formula & symmetry & system & theory & remark & result \\
\hline
amorphous InGaZnO_x (In/Ga/Zn molar ratio 2/1/2) & - & O atom (bonded to 2 In and 1 Ga; 2.67 Å from the defect) at interstitial H (charge +1; as a hydroxyl; nearest metals In at 2.6 Å, In at 2.7 Å, Zn at 2.7 Å, Zn at 2.8 Å and Zn at 3.0 Å) & LAK on r2SCAN geometries & such values missed their lab check; a learned potential made the glass & ¹⁷O QCC (C_Q) 5.42 MHz \\
gaseous InCl2(StBu) & - & name: (tert-butanethiolato)dichloroindium & binary-encounter-Bethe (BEB) theory on Hartree-Fock orbitals with an ωB97M-V threshold & not checked against measurements & maximum total electron-impact ionization cross section 23.0 Å²; incident electron energy at maximum ionization cross section 74 eV \\
a-InGaZnO4 obtained at a quenching rate of 3 K ps⁻¹ & - & Ga atom (bonded to 4 O; 2.86 Å from the defect) at an O vacancy (charge 0; the missing O was bonded to 1 Ga and 2 Zn; nearest metals Ga at 1.4 Å, Zn at 1.8 Å, Zn at 1.9 Å, Ga at 2.9 Å and Ga at 3.0 Å) & r²SCAN & not checked against measurements; a learned potential made the glass; with the core hole its sign may differ & Ga 1s binding energy shift in the initial-state approximation, relative to the Ga mean in the pristine film 0.04 eV; initial-state chemical shift of the Ga 1s XPS binding energy from the same atom's defect-free value 0.00 eV \\
amorphous Si3N4 with 4.3 NH2 and 4.3 NH per nm² & - & TiI4 adsorbed, 1.16 nm² cell & rev-vdW-DF2//r2SCAN+rVV10 & not checked against measurements; one patch of a glass that a learned potential made; the slab has a lower form & energy change on adsorption of the intact molecule (negative if bound) -1.11 eV \\
decomposition of adsorbed CH3N(C)CH2 to adsorbed CH3NC and adsorbed CH2 on the Ir(111) surface & - & - & harmonic transition-state theory on RPBE//rev-vdW-DF2 & the barrier may be too low, as DFT didn't follow the whole path & log10 k_fwd (s⁻¹) at 200 °C 6.7; log10 k_fwd (s⁻¹) at 300 °C 8.0; log10 k_fwd (s⁻¹) at 400 °C 8.9; log10 k_b (s⁻¹ per site, unit coverages) at 300 °C 1.0 \\
amorphous Al2O3 with 7.2 OH per nm² & - & O atom (bonded to H and C, and to Al of the surface) of intact adsorbed iPrOH, coverage 0.90 per nm² & PBEsol ΔSCF on r2SCAN+rVV10 geometries & one small patch, and a learned potential made the glass; the surface is metastable, as it has a lower form & O 1s core-level binding energy (CLBE, from the surface's pre-adsorption vacuum level, aligned to one measured peak) 539.42 eV; ΔBE(O 1s) vs. the substrate peak 3.38 eV \\
clean Si(001)-(2×1) & - & reaction PH3(g) → PH2* + H* (dissociative adsorption) at the two atoms of one dimer (bare Ge and bare Ge), surface supercell of 2.36 nm² & r2SCAN+rVV10 & this method missed its lab check on barriers & apparent activation energy (TS relative to the separated reactants) -0.24 eV; reverse barrier 1.42 eV \\
Ti(NH3)F adsorbed on N/Ti-terminated TiN(100) & - & - & rev-vdW-DF2 & - & shortest adsorbate-to-substrate Ti–N bond distance 1.89 Å; d_min(Ti_ads-Ti_surf) 2.86 Å; shortest adsorbate-to-substrate F–Ti bond distance 2.21 Å; Ti–F bond length in the adsorbate 1.89 Å; Ti–N bond length in the adsorbate 2.21 Å; N–H bond length in the adsorbate 1.03 Å \\
adsorbed CO2 on NiAl(110) (mixed Al/Ni termination, CO precoverage 8.5 nm⁻²) & - & A = 0.94 nm² & rev-vdW-DF2 & this method missed its lab check on clean surfaces & adsorption energy (negative values indicate binding) -0.19 eV \\
α-cristobalite SiO2(101) with 4.9 single silanols per nm² & - & Ge atom (in C6H20GeHfN3O3; bonded to 3 O, and to O of the surface) of the adsorbed product of the step Ge-O-H* + Hf(NMe2)4 → Ge-O-Hf(NMe2)3* + HNMe2 (earlier: GeCl4 binds at O-H and loses Cl as HCl, then H2O replaces the grafted group's Cl with OH, releasing HCl (three times)), coverage 0.61 per nm² & r2SCAN on r2SCAN+rVV10 geometries & the product may have lower forms & Bader charge on Ge in the ground state 2.47 e; Bader charge of Ge with the core hole (hole charge included) 2.78 e; core-hole-induced increase in the adsorbate's Bader electron count (overestimates CT) 0.21 \\
amorphous InGaZnO_x (In/Ga/Zn molar ratio 2/1/1) & - & In atom (bonded to 6 O at 2.13 to 2.39 Å), no defects, quench #2 & r2SCAN with semicore states & such values missed their lab check, which had only other elements; a learned potential made the glass & QCC C_Q for In-115 152 MHz \\
gas-phase I-loss channel [CI3]⁺ → [CI2]⁺ + I & - & - & ωB97M-V//ωB97X-D3(BJ) & not checked against measurements & dissociation energy D_0 2.53 eV \\
the gas-phase addition MoO2Br2 + HCHO → Mo(HCOO)(OH)Br2 & - & - & r2SCAN-D4//ωB97X-D3(BJ) & not checked against measurements & singlet TS enthalpy at 298 K with respect to the isolated reactants (step 2 of 2) 169.2 kJ/mol \\
reaction Al(CH3CH(CH2)CH3)2(CH3CH(CH3)O)* → Al(CH3CH(CH2)CH3)2* + CH3CH(CH3)O* on Al-terminated γ-TiAl(110) & - & - & r2SCAN+rVV10//rev-vdW-DF2 & the same calculation in rev-vdW-DF2 missed its lab check; the slab's lower magnetic state isn't used & E_a from the adsorbed reactant 0.87 eV; transition-state energy relative to the gas-phase reactant -1.40 eV \\
perovskite LaAlO3 & - & (110) film at -2% biaxial strain, space group Imma, pseudocubic axes a ≤ b & PBEsol on r2SCAN+rVV10 geometries & this method missed its lab check & clamped-ion permittivity ε_∞,a 4.83; high-frequency relative permittivity ε_∞ in the b direction 4.84; ε_∞ (E ∥ c) 4.77 \\
orthorhombic TiRuGe & #46 & structure optimized with r2SCAN, axes chosen so that b > a > c & r2SCAN+SOC & - & mean Fermi velocity v_F 2.50 ×10⁵ m/s \\
adsorbate-free Cu(111) & - & adsorbed atomic F, surface coverage 1.14 nm⁻² & r2SCAN on r2SCAN+rVV10 geometries & - & work function with the adsorbate present 5.05 eV \\
wurtzite AlN doped with 25% Gd on the cation sites & - & relaxed lattice parameters and positions (zero stress), one Al36Gd12N48 SQS, no configurational averaging & r²SCAN & - & static dielectric constant in the c-plane, strain-clamped 10.24; ε_∥(0) for E ∥ c at fixed strain 12.63 \\
wurtzite AlN doped with 41.7% Lu on the cation sites & - & zero pressure, one Al28Lu20N48 SQS, single-domain state & r²SCAN & not checked against measurements & piezoelectric coefficient e33 2.21 C/m2; piezoelectric coefficient e31 -0.70 C/m2; piezoelectric coefficient e15 -0.27 C/m2; effective piezoelectric stress coefficient e31,f of a clamped film -2.10 C/m2 \\
the gas-phase reaction TiCp2(OH)2 → TiCp2(OH) + OH & - & - & CCSD(T)//PBE0-D3(BJ) & not checked against measurements & enthalpy of bond dissociation at 298 K 338.9 kJ/mol \\
dissociative (e,2e) reaction of gas-phase MoFCl5 leading to neutral MoFCl4 and the Cl⁺ ion & - & - & r2SCAN-D4//ωB97X-D3(BJ) & not checked against measurements & 0 K thermochemical threshold energy 14.78 eV \\
Pca2_1 ZrO2 (011) slab in vacuum (8 cation layers) & - & polar axis along c, 1 H2O adsorbed on each surface per 38 Å² cell & r2SCAN+rVV10 & not checked against measurements; it may have no barrier to the lower form; only metastable & layer-averaged cation Bader charge (cation layer 7, numbered from the positive face of the polarisation) 2.67 e; layer-averaged cation Bader charge (cation layer 8, numbered from the positive face of the polarisation) 2.66 e \\
bixbyite In2O3 & Ia-3 & Ni on In's site, on the In site with 6 O neighbours at a mean 2.18 Å, net spin 0 μB at charge +1 and 1 μB at charge 0 & HSE & a lower electronic state was found; the host also self-traps holes; such barriers missed their lab check, and real ones can be far lower & classical hole trapping barrier from configuration-coordinate potential energy curves, defect charge 0 before capture 0.00 eV; Marcus hole-capture barrier, q = 0 0.00 eV \\
CH3C(C)C(C)CH2(ads) → CH2C(C)C(C)CH2(ads) + H(ads) on the Ru(10-15) surface & - & - & harmonic transition-state theory on rev-vdW-DF2 & this method missed its lab check on barriers & log10 k_fwd (s⁻¹) at 200 °C 5.9; log10 k_fwd (s⁻¹) at 300 °C 7.1; log10 k_fwd (s⁻¹) at 400 °C 7.9; log10 k_b (s⁻¹ per site, unit coverages) at 300 °C 4.7 \\
amorphous InGaZnO_x (In/Ga/Zn molar ratio 4/1/1) & - & In atom (bonded to 6 O; 3.77 Å from the defect) at an O vacancy holding one H (charge +1; as H on metal; the missing O was bonded to 2 In and 2 Ga; nearest metals Ga at 1.8 Å, Ga at 2.0 Å, In at 2.3 Å, In at 2.4 Å and Ga at 3.4 Å) & r²SCAN & such values missed their lab check, which had only other elements; a learned potential made the glass & QCC C_Q for In-115 -189 MHz; asymmetry η_Q of the quadrupole coupling tensor 0.46 \\
wurtzite AlN with B on 8.33% of the cation sites & - & (0001) film at -3% biaxial strain, one quasi-random Al44B4N48 cell, single domain & r²SCAN & not checked against measurements & elastic constant C11 489 GPa; elastic constant C12 192 GPa; elastic constant C13 115 GPa; elastic constant C33 468 GPa; elastic constant C44 116 GPa \\
4H-SiC & P63mc & Zn on Si's site, in its lowest form at each charge & r²SCAN & not checked against measurements & (-1/-2) thermodynamic transition level above the valence band edge 1.06 eV; d(E_T − E_V)/dp, -1/-2 level 3 meV/GPa; shift per unit pressure of the (-1/-2) trap depth measured from the conduction band edge, E_C − E_T -1 meV/GPa \\
*Mo(CO)2 → *Mo(CO) + *CO on β-Mo2N(001) (Mo/N-terminated) & - & - & optB88-vdW//rev-vdW-DF2 & the same calculation in rev-vdW-DF2 missed its lab check; the surface itself rearranges; the saddle has no imaginary mode on a rigid slab & E_a from the adsorbed reactant 1.00 eV \\
cubic boron monoarsenide & #216 & interstitial-type Frank partial dislocation, 1/3⟨111⟩ partial dislocation, line along ⟨110⟩, fault in the (111) plane, core configuration of lowest energy found, periodic dipoles with 17 Å between cores & r²SCAN & not checked against measurements; the cell has little or no gap, so it may not be converged & shortest B–As bond in the B dislocation core 1.95 Å; maximum B–As bond length at the B core 2.34 Å; length of the shortest boron-boron bond at the B core 1.65 Å; length of the most extended boron–boron bond at the boron core 1.98 Å \\
[Ga(NH3)3(OH)(H2O)2]²⁺ dissolved in water & - & singlet with an octahedral ligand arrangement & B3LYP-D4/C-PCM with no outer waters & - & shortest bond length from Ga to ammonia 2.060 Å; longest bond length from Ga to ammonia 2.068 Å; Ga–OH bond length 1.878 Å; r(Ga–O_water) 2.174 Å \\
indium(III) nitride & - & Ti interstitial & DD-RSH-CAM & a lower state may be missing; a further charge may be stable; this method missed its lab check & maximum stable charge state, q_max 4 e; lowest stable defect charge state 0.00 e \\
MoSi2 & I4/mmm & jump of one host Si atom into a neighboring Si vacancy, 2.58 Å jump with fractional vector 0, 0, 0.33 & LAK + a wind-force scattering model & the same calculation in r2SCAN missed its lab check; the scattering model may not suit this case; may be far off, as the crystal has few carriers; its sign is often wrong in transition metals & electron-wind coefficient K = Z*_wind ρ for current along the jump (negative for a push along the electron flow) 25 μΩ cm \\